Calculated properties

Calculations on the Hg1 S2 Zn1(112̄0) surface in P3m1, trigonal (5.9 Å thick) with AM05 (remark: doubtful: it includes the strain energy of another functional's geometry) yield a surface energy σ of 0.29 J m⁻². With SevenNet-l3i5 (machine-learned potential), we obtain for the (11-20) surface of WSiC2 in P63mc (6.2 Å film) a surface energy σ of 2.51 J m⁻².